Computed values

compound  case  theory  remark  result
the reaction cyclo[CCHCHCHCH]* + O* → cyclo[CCCHCHCH]* + OH* on Rh(100)  -  harmonic transition-state theory on RPBE//rev-vdW-DF2  -  log10 of the forward rate constant in s⁻¹ at 200 °C, per site at unit coverages 1.0; log10 of the forward rate constant in s⁻¹ at 300 °C, per site at unit coverages 3.0; log10 of the forward rate constant in s⁻¹ at 400 °C, per site at unit coverages 4.4; log10 of the reverse rate coefficient in s⁻¹ per surface site at 300 °C, for unit coverages of the reacting species 2.8
the reaction MoO2Cl2* → MoOCl2* + O* on Mo(321) precovered with 16.2 B per nm²  1.11 nm² cell  harmonic transition-state theory on r2SCAN+rVV10//rev-vdW-DF2  the same calculation in rev-vdW-DF2 missed its lab check on clean surfaces' barriers; it may split as it lands; the search may have missed a lower arrangement of the layer; may be too fast, as any rise to the separated fragments isn't counted  log10(k<sub>1</sub>/s⁻¹), forward step, T = 200 °C 0.4; log10(k<sub>1</sub>/s⁻¹), forward step, T = 300 °C 2.6; log10(k<sub>1</sub>/s⁻¹), forward step, T = 400 °C 4.2